Computed values

Crystal  System  Theory  Remark  ¹⁷O quadrupolar coupling constant C_Q [MHz]
amorphous oxide with a metal composition of In:Ga:Zn = 1:2:1  O atom (bonded to 2 In and 2 Ga; 3.51 Å from the defect) at interstitial H (charge -1; as H on metal; nearest metals Zn at 1.6 Å, In at 1.9 Å, Ga at 2.8 Å, In at 2.9 Å and In at 2.9 Å)  HSE06 on r2SCAN geometries  such values missed their lab check; a learned potential made the glass; usually not the lowest form at this charge  3.46